Calculated properties

crystal; theory; ΔE_mix vs. F-43m GaN and F-43m AlN [meV atom⁻¹]
CuAu-ordered AlGaN2; LDA; 1.301